First-principles data

At the r²SCAN+rVV10 level, Cmcm Ta₃N₅(110) on R3̄c LaAlO₃(011̄2) shows a shortest film–substrate distance of 1.95 Å.

According to r²SCAN+rVV10, the delafossite-type PdCoO₂(011̄2)/Cd(0001) interface (remark: this method failed its lab check) has an interfacial cleavage energy of 1.35 J/m2, a work of adhesion (lesser of the work of separation and twice the metal surface energy) of 0.92 J/m2 and an angle of contact of 0 deg.

At the r²SCAN+rVV10 level, P1̄ Te₃SeO₈(001) on P2₁3 RuSi(110) shows a work of separation (WoS) of 1.73 J/m2, a shortest film–substrate distance of 1.64 Å and an interfacial dipole energy of -0.71 eV.

At the r²SCAN+rVV10 level, P6̄m2 TaN(101̄0) on Pnma TiSi(110) shows a work of separation (WoS) of 2.18 J/m2, a shortest film–substrate distance of 1.76 Å and a work function of TaN minus that of TiSi of 1.03 eV.

According to r²SCAN, Pt impurity at the Ni site of the NiSi(100)/Si(111) heterointerface (1.3×10¹⁴ per cm²) (remark: an idealized interface; this method failed its lab check) has an n-type Schottky barrier Φ_Bn of 0.28 eV and a Schottky barrier height for holes of 0.49 eV.

According to r²SCAN+rVV10 with HSE06 band edges, a P6₃/mmc C(0001)/P6₃mc CdS(0001)A stack (remark: this method failed a lab check: a barrier's change between two metals on one substrate) has an n-SBH of 0.77 eV and a p-SBH of 1.42 eV.

At the r²SCAN level, interstitial iron at an abrupt SiO₂/Si(110) interface (1.59×10¹⁴ per cm²) (remark: a nearly equal site gives another shift; an idealized interface; this method failed its lab check) shows a ΔE_seg (bulk Si → interface) of 0.11 eV and a ΔV_dopant (electron energy, SiO₂ − Si) of 0.06 eV.

At the r²SCAN+rVV10 with HSE06 band edges level, Pm-3m HfRu(111) on R-3m RbDyS2(10-14) (remark: this method failed a lab check: a barrier's change between two metals on one substrate; 4f levels left out) shows an n-SBH of 0.38 eV and a p-SBH of 2.76 eV.